DFT results

Experiment gives InSb (F-43m) a formation enthalpy of -30.5 kJ/mol (298.15 K). When InSb in Pmma is calculated with r2SCAN+rVV10, the energy of formation is 0.04 eV/atom.